First-principles data

With optB86b-vdW, we obtain for a sheet of HfSeTe (P3m1) (2 layers) a mean density of states in a window of roughly ±0.2 eV centred on E$_{F}$ of 0.196 states/eV per atom.
Calculations on a sheet of Hf3TaSSe7 (Cm) (1 layer) with PBE yield a mean density of states in a window of roughly ±0.2 eV centred on E$_{F}$ of 0.328 states/eV per atom.
Calculations on the (10$\bar{1}$0) facet of trigonal HfZr$_{2}$N$_{3}$ (hafnium zirconium nitride) (P$\bar{3}$m1) (11.2 Å thick layer) with WC yield a mean density of states in a window of roughly ±0.2 eV centred on E$_{F}$ of 0.362 states/eV per atom.
Calculations on a sheet of ZrTe2 (P-3m1) (1 layer) with rSCAN yield a mean density of states in a window of roughly ±0.2 eV centred on E$_{F}$ of 0.294 states/eV per atom.